the product complex of the gas-phase ligand exchange Ru(acac)2(CO)2 + Al(CH3)2Cl → Ru(acac)Cl(CO)2 + Al(acac)(CH3)2 (singlet; acac: acetylacetonate) was studied in ωB97X-D3(BJ), where its length of the Ru–O bond that is cleaved in the reaction equals 2.14 angstrom, its Mayer bond order (MBO) of the Ru–O bond cleaved during the reaction equals 0.27, its length of the Al–Cl bond that is cleaved in the reaction equals 4.16 angstrom, its Mayer bond order (MBO) of the Al–Cl bond cleaved during the reaction equals 0.00, its r_Ru–Cl (bond formed during the reaction) equals 2.37 angstrom and its Ru–Cl Mayer BO (bond made in the reaction) equals 0.87.
oxygen atom transfer between RuCl2(CO)2 and N2O to give RuOCl2(CO)2 and N2 in the gas phase was studied in ωB97X-D3(BJ) (remark: spin-contaminated; a ground state's spin is unsure), where its Ru-O distance (new bond, first product) equals 1.72 angstrom, its Mayer bond order of the new Ru-O bond in the first product equals 1.76 and its net atomic charge of Ru in the first product by Hirshfeld partitioning equals 0.48 e.
Within ωB97X-D3(BJ), the gas-phase oxygen transfer Ru(CO)3 + N2O → RuO(CO)3 + N2 is found to have a Ru-O distance (new bond, first product) of 1.71 angstrom, a Mayer bond order of the new Ru-O bond in the first product of 1.66 and a net atomic charge of Ru in the first product by Hirshfeld partitioning of 0.41 e.